Calculated properties

r2SCAN meta-GGA gives Mo incorporated on the Zr sublattice in monoclinic zirconium oxide (charge +2, atom: Zr with 7 O at 2.04 to 2.24 Å, 4.0 Å from the defect) a QTAIM atomic charge of Zr in the ground state of 2.67 e and a Δq<sub>Bader</sub>(Zr) relative to the pristine bulk of 0.01 e.
HSE06 on r2SCAN geometries gives an O atom (bonded to 1 In, 1 Ga and 1 Zn; 2.93 Å from the defect) at interstitial H (charge -1; as H on metal; nearest metals Ga at 1.6 Å, Zn at 2.4 Å, Ga at 3.3 Å, Zn at 3.4 Å and Zn at 3.5 Å) in amorphous InGaZnO<sub>4</sub> with a low mass density of 4.75 g cm⁻³ (remark: such values missed their lab check; a learned potential made the glass; usually not the lowest form at this charge) a ¹⁷O quadrupole coupling C_Q (eQV_zz/h) of 4.42 MHz.
RPBE ΔSCF on r2SCAN+rVV10 geometries gives a Cl atom (in Cl2Mo; bonded to Mo, and to W of the surface; one of 2 alike) of reacted MoOCl4 (split into Cl2Mo (on W), O (on W) and 2 × Cl (on W)) on pristine tungsten (110) substrate (coverage = 0.88/nm2) (remark: its lab check passed, but had no case like this; other products may be lower) a Cl 2p3/2 binding energy (referenced to the Fermi level, calibrated to one measured line) of 199.00 eV.
r2SCAN-D4//PBE0-D3(BJ) gives the gas-phase reaction [Hf(NMe2)4]2 → 2 Hf(NMe2)4 (remark: not checked against measurements) an enthalpy of dissociation at 298 K of 50.0 kJ/mol.
DFT (PBEsol) predicts that a single Ni adatom on Si(111), with one CH3 on each top Si atom (unreacted adsorbed state) (remark: the same calculation in r2SCAN+rVV10 missed its lab check; an atom lies within the surface) has an atomic binding energy to the surface, referenced to the atom in vacuum (positive if bound) of 4.96 eV.
HSE06 on r2SCAN+rVV10 geometries predicts that w-AlN:Sc with Sc at 33.3% of cation sites ((0001) film with ε<sub>xx</sub> = ε<sub>yy</sub> = +3% in the film plane, one Al<sub>32</sub>Sc<sub>16</sub>N<sub>48</sub> SQS supercell, all dipoles reversed together via the layered hexagonal structure) has a calculated band gap (at the transition state) of 2.59 eV.
rev-vdW-DF2 gives the band of the symmetric Ru-O stretch of O bonded to three Ru (2 modes per cell) at the reacting site after the step O2 → O* + O* (O2 dissociates at its O-O bond) on pristine Ru(0001) slab (A<sub>cell</sub> = 1.0 nm²) (remark: the product may have lower forms) an average length of the stretching bonds of 2.000 Å.
HSE06-D3//r2SCAN+rVV10 predicts that SiMe3(NMe2) adsorbed on α-cristobalite SiO2(101) with 2.4 OSiMe3 and 2.4 OH per nm² (coverage 0.61 per nm², intact) (remark: not checked against measurements; one of several forms of this termination) has an adsorption energy E<sub>ads</sub> (negative = exothermic) of -0.58 eV.
ωB97X-D3(BJ) predicts that the product complex of the gas-phase ligand exchange MoCp2Cl2 + AlH3 → MoHCp2Cl + AlH2Cl (singlet state) has an Al–Cl distance (bond formed in the reaction) of 2.16 Å and a Mayer bond order of the Al–Cl bond formed in the reaction of 0.96.
r2SCAN+rVV10 predicts that an interstitial Li at the 180° domain wall on (010) in polar orthorhombic (Pca21) Hf0.5Zr0.5O2 (sign change of the tetragonal order parameter at a locally Pbca wall, polar sheets in register, layer-by-layer cation order along c, charge +1 defect at (x, y, z) = (0, 0, 0.5) of the nonpolar parent cell, one every 53 Å² of wall) (remark: not checked against measurements; uncorrected for its images' field, which can attract the wall) has a binding energy between defect and domain wall, E<sub>b</sub> > 0 for attraction of -0.002 eV and an absolute difference in defect energy between the two domains of 0.000 eV.
RPBE on rescaled rev-vdW-DF2 geometries gives inward diffusion of N at the Rh(111) surface (the most weakly bound atom of an adsorbed layer of 5.3 N atoms/nm² (3 per cell), with the others left on the surface, from its most stable site up to 2.15 Å deep to that 2.15 to 4.3 Å deep) (remark: not checked against measurements) an overall barrier height excluding zero-point energy of 1.90 eV.
HSE06 on r2SCAN geometries predicts that a Zn atom (bonded to 4 O; 3.63 Å from the defect) at an O vacancy (charge +2; the missing O was bonded to 2 In and 2 Zn; nearest metals In at 1.6 Å, Zn at 2.8 Å, In at 2.8 Å, Zn at 3.2 Å and Zn at 3.2 Å) in non-crystalline In-Zn oxide of metal composition In:Zn = 1:3 (remark: such values missed their lab check; a learned potential made the glass; includes a lasting rearrangement of the glass) has a zinc-67 quadrupolar coupling C_Q of 37.8 MHz.